Calculated properties

Compound & Space group & System & Functional & Remark & Result \\
\hline
rhombohedral HgPbO3 & R-3 & neutral Pb vacancy (VPb), 40 atoms per supercell & r2SCAN+rVV10 & - & computed energy gap between occupied and unoccupied states 0.000 eV \\
trigonal TlCdAsBr6 & P312 & neutral antisite Tl on the Br sublattice (TlBr), 27 atoms per supercell & MS-B86bl & - & computed energy gap between occupied and unoccupied states 1.302 eV \\
rhombohedral K2PbCr2O8 & R-3m & neutral Pb self-interstitial (Pb_{i}), 26 atoms per supercell & HSE06 & - & computed energy gap between occupied and unoccupied states 0.161 eV; net μ_spin per cell 2 μB; maximum local spin moment 0.867 μB \\
monoclinic In6NAs5 & Cm & - & HSE06 & - & computed energy gap between occupied and unoccupied states 0.029 eV \\
ilmenite cadmium metastannate & - & Cd-site Er (ErCd), substituted fraction x = 1/8 & DD-PBE0 & - & computed energy gap between occupied and unoccupied states 0.000 eV \\
monoclinic ScTl2BiSe4 & P2/m & neutral antisite Bi on the Tl sublattice (BiTl) (site 1 of 2), 32 atoms per supercell & HSE06 & - & computed energy gap between occupied and unoccupied states 0.362 eV; net μ_spin per cell 0.000 μB; maximum local spin moment 0.000 μB \\
tetragonal Sc4RuZn & P4/mmm & - & HSE06 & - & computed energy gap between occupied and unoccupied states 0.000 eV \\
Hf5S6Se2Te2 & Cm & V substituting for Hf (next to 4 S, 1 Se and 1 Te), 1 in 10 & HSE06+D3(BJ) & doubtful: the moment doesn't fit the electron count, so bands are partly filled on this k-mesh & computed energy gap between occupied and unoccupied states 0.000 eV; net μ_spin per cell 1.5 μB; maximum local spin moment 1.836 μB \\
hexagonal gadolinium indate & - & In-site Ag (AgIn), substituted fraction x = 1/6 & HSE06 & - & computed energy gap between occupied and unoccupied states 1.860 eV; net μ_spin per cell 42 μB; maximum local spin moment 6.843 μB \\
LiNbF6 & R-3 & O substituting for F, 4.17% O & PBE0@PBE & - & computed energy gap between occupied and unoccupied states 4.312 eV; net μ_spin per cell 1 μB; maximum local spin moment 0.515 μB \\
rhombohedral Ge2Bi2Te5 & R3m & Ge-site Al (AlGe) (site 2 of 2), substituted fraction x = 1/8 & HSE06 & - & computed energy gap between occupied and unoccupied states 0.039 eV; net μ_spin per cell 1 μB; maximum local spin moment 0.149 μB \\
ZrTe & - & neutral Zr-on-Te antisite in a sheet, 36-atom cell & HSE12s & doubtful & computed energy gap between occupied and unoccupied states 0.061 eV; net μ_spin per cell 2 μB \\
ScPS4 & - & Ti substituting for Sc in a sheet, 1 in 6 & r2SCAN+rVV10 & - & computed energy gap between occupied and unoccupied states 0.918 eV \\
pilsenite (Bi4Te3) & - & Te-site I (ITe) (6-fold site), substituted fraction x = 1/12 & PBEsol & - & computed energy gap between occupied and unoccupied states 0.000 eV \\
trigonal ordered Sn0.125Ge0.125Si0.75 & P3m1 & neutral Ge vacancy (VGe), 32 atoms per supercell & EV93 & - & computed energy gap between occupied and unoccupied states 0.000 eV \\
trigonal TiPtS3Se & P3m1 & S-site P (PS) (site 3 of 3), substituted fraction x = 1/12 & HSE06+D3(BJ) & - & computed energy gap between occupied and unoccupied states 0.000 eV \\